{"compound": "O_i near the o-Hf₀.₅Zr₀.₅O₂(100)/a-Al₂O₃ interface", "system": "2.4 Å into the amorphous Al2O3 from interface 1, bonded to 4 Al at charge 0, bonded to 3 Al at charge -2", "method": "r²SCAN", "remark": "one site in one model; shallow levels aren't counted", "lowest-formation-energy charge state at the VBM of orthorhombic Hf₀.₅Zr₀.₅O₂ [e]": 0.00, "most stable charge state for EF at the conduction band minimum of orthorhombic Hf₀.₅Zr₀.₅O₂ [e]": -2}
{"compound": "amorphous TaN with one added Na atom", "system": "relaxed from the largest voids, mean over sites", "method": "RPBE on r2SCAN geometries", "remark": "the same calculation in r2SCAN missed its lab check; a learned potential made the glass; an estimate, as the glass settled further at some sites; single hops understate the barrier to diffusion", "E_sol at the saddle point of the easiest hop, referenced to bulk Na [eV]": 2.88}
{"compound": "protonolysis channel of the gas-phase RuF₅ + (CH₃)₃CNH₂ reaction leading to Ru((CH₃)₃CNH)F₄ + HF", "method": "ωB97X-D3(BJ)", "remark": "spin-contaminated", "activation entropy at 298 K and 1 bar relative to the separated reactants on the doublet surface [J/(mol K)]": -183.0, "zero-point vibrational energy contribution to the enthalpy of activation from separated reactants along the doublet path [kJ/mol]": -4.8}
{"compound": "amorphous In-Ga-Zn oxide (In:Ga:Zn = 3:2:1)", "system": "In atom (bonded to 6 O; 2.81 Å from the defect) at interstitial H (charge +1; as a hydroxyl; nearest metals Ga at 2.5 Å, In at 2.6 Å, Ga at 2.6 Å, In at 2.7 Å and In at 2.8 Å)", "method": "HSE06 on r2SCAN geometries", "remark": "such values missed their lab check, which had only other elements; a learned potential made the glass; the sign means little, as η is near 1", "QCC C_Q for In-115 [MHz]": 206}
{"compound": "layered hexagonal phase of AlN containing zinc at 8.33% and zirconium at 8.33% of the cation sites, constrained to stay flat", "system": "clamped to the wurtzite phase's (0001) plane at -1% biaxial strain, one quasi-random Al40Zn4Zr4N48 cell", "method": "r2SCAN+rVV10", "remark": "not checked against measurements", "unit-cell edge length a [Å]": 3.133, "cell length c [Å]": 4.611}
{"compound": "CpRu(CO)2(C2H5) + PH₃ gas-phase protolysis to Ru(C₂H₅)(PH₂)(CO)₂ + CpH", "method": "ωB97M-V//ωB97X-D3(BJ)", "remark": "this method missed its lab check on transition metals' reaction enthalpies", "ΔH_rxn at 298 K [kJ/mol]": 172.0, "reaction free energy ΔG at 100 °C and 1 bar [kJ/mol]": 160.0, "reaction free energy ΔG at 200 °C and 1 bar [kJ/mol]": 156.4, "reaction free energy ΔG at 300 °C and 1 bar [kJ/mol]": 152.7, "reaction free energy ΔG at 400 °C and 1 bar [kJ/mol]": 149.0}
{"compound": "a-SiO₂, 1.4 free OH per square nanometre", "system": "ligand transfer O* + CH3COCl → O-CO(CH3)* + Cl*, which hands Cl to a top Si atom (originally bonded to 4 O), 1.45 nm² cell", "method": "transition-state theory on ωB97M-V//r2SCAN+rVV10", "remark": "not checked against measurements; a higher saddle may lie on the way; a lower path may exist; one patch of a glass that a learned potential made; the barrier may be largely the molecule's release from another site; the site is in a strained three-membered ring; the surface is metastable, as it has a lower form", "log10(rate/s⁻¹) per free site, from the gas at 1 Torr and 150 °C": -11.7, "log10(rate/s⁻¹) per free site, from the gas at 1 Torr and 250 °C": -9.4, "log10(rate/s⁻¹) per free site, from the gas at 1 Torr and 350 °C": -7.9, "log10 of the rate constant (s⁻¹) from the adsorbed state at 150 °C": -9.4, "log10 of the rate constant (s⁻¹) from the adsorbed state at 250 °C": -5.1, "log10 of the rate constant (s⁻¹) from the adsorbed state at 350 °C": -2.2}
{"compound": "amorphous Ga-Zn-O with Ga:Zn = 1:1", "system": "O atom (bonded to 2 Ga and 1 Zn; 3.19 Å from the defect) at an O vacancy (charge 0; the missing O was bonded to 1 Ga and 2 Zn; nearest metals Ga at 1.5 Å, Zn at 1.8 Å, Zn at 2.1 Å, Ga at 2.8 Å and Ga at 3.3 Å)", "method": "r²SCAN", "remark": "such values missed their lab check; a learned potential made the glass", "C_Q (e²qQ/h) of ¹⁷O [MHz]": -3.54, "electric field gradient asymmetry parameter": 0.80}